FeMg$_{3}$O$_{6}$ (R$\bar{3}$) by r2SCAN+U -> states at the Fermi level per eV per atom of its element (Fe 3d) 0.042, states at the Fermi level per eV per atom of its element (O 2p) 0.92
SnLa$_{6}$Sb$_{2}$Te$_{3}$ (C2/m) by r2SCAN+rVV10 -> states at the Fermi level per eV per atom of its element (La 5d) 0.55, states at the Fermi level per eV per atom of its element (La 4f) 0.088, states at the Fermi level per eV per atom of its element (Sn 5s) 0.002, states at the Fermi level per eV per atom of its element (Sn 5p) 0.14, states at the Fermi level per eV per atom of its element (Sb 5s) 0.002, states at the Fermi level per eV per atom of its element (Sb 5p) 0.074
In$_{3}$La (P6$_{3}$/mmc) by r2SCAN meta-GGA -> states at the Fermi level per eV per atom of its element (La 5d) 0.39, states at the Fermi level per eV per atom of its element (La 4f) 0.11, states at the Fermi level per eV per atom of its element (In 5s) 0.071, states at the Fermi level per eV per atom of its element (In 5p) 0.22
LaBaSi (Pnma) by r2SCAN meta-GGA -> states at the Fermi level per eV per atom of its element (Ba 5d) 0.56, states at the Fermi level per eV per atom of its element (La 5d) 0.67, states at the Fermi level per eV per atom of its element (La 4f) 0.058, states at the Fermi level per eV per atom of its element (Si 3p) 0.13
La$_{2}$BaSb$_{2}$ (P4/mbm) by r2SCAN+rVV10 -> states at the Fermi level per eV per atom of its element (Ba 5d) 0.88, states at the Fermi level per eV per atom of its element (La 5d) 1.18, states at the Fermi level per eV per atom of its element (La 4f) 0.080, states at the Fermi level per eV per atom of its element (Sb 5s) 0.007, states at the Fermi level per eV per atom of its element (Sb 5p) 0.082
HfNiBaS$_{3}$ (Cmcm) by r2SCAN meta-GGA -> states at the Fermi level per eV per atom of its element (Ba 5d) 0.044, states at the Fermi level per eV per atom of its element (Ni 3d) 0.24, states at the Fermi level per eV per atom of its element (Hf 5d) 0.12, states at the Fermi level per eV per atom of its element (S 3p) 0.035
Pd8AgTe2 (Cm) by r2SCAN meta-GGA -> states at the Fermi level per eV per atom of its element (Pd 4d) 0.41, states at the Fermi level per eV per atom of its element (Ag 4d) 0.075, states at the Fermi level per eV per atom of its element (Te 5s) 0.087, states at the Fermi level per eV per atom of its element (Te 5p) 0.54
Bi$_{3}$Th$_{5}$ (P6$_{3}$/mcm) by r2SCAN+rVV10 -> states at the Fermi level per eV per atom of its element (Th 6d) 1.20, states at the Fermi level per eV per atom of its element (Th 5f) 0.48, states at the Fermi level per eV per atom of its element (Bi 6s) 0.025, states at the Fermi level per eV per atom of its element (Bi 6p) 0.17